Simulation summary

Formula; Symmetry; System; Method; Remark; Result
RhAsSe; P213; -; HSE06; -; calculated least direct gap 1.96 eV
AgIr2S4; Fd-3m; -; r2SCAN, from the Fermi surface; -; mean plasma frequency 2.09 eV
TlPb2BiTe4; C2/m; -; r2SCAN+rVV10; -; calculated band gap 0.33 eV
BeICl; Pna21; -; r2SCAN+rVV10; -; "density 3.53 g/cm³; energy above competing phases 45 meV/atom; cohesive energy 3.35 eV/atom"
UBe16C9; P63/mmc; -; r2SCAN; -; "density 4.25 g/cm³; energy above competing phases 22 meV/atom; cohesive energy 5.45 eV/atom; states at Fermi level 0.06 per eV per atom"
Cs2SrH2F2; I4/mmm; -; r2SCAN; -; formation energy -1.95 eV per atom
NaBa2Cu3As3; P-62m; wavelength: 1550, thickness: 10; r2SCAN, for the best-conducting or the mean polarisation; -; "energy of the lowest plasmon for the best-conducting or the mean polarisation 1.39 eV; photon energy at which transitions between bands give an ε2 of 1 for the best-conducting or the mean polarisation 0.31 eV"
Pr2ONI; I-4m2; -; r2SCAN; 4f levels left out; calculated band gap 1.59 eV
ordered Sr0.5Ca0.5TeO3; P21/m; -; r2SCAN; -; "density 4.90 g/cm³; energy above competing phases 34 meV/atom; cohesive energy 4.63 eV/atom"
LaBN2; P21; -; PBE0; -; band gap by PBE0 3.63 eV
Hf7Zn; Fmm2; -; r2SCAN; -; volume 21.3 Å³ per atom
half-Heusler MgPdSb; -; -; PBEsol; -; "density 6.81 g/cm³; states at Fermi level 0.41 per eV per atom"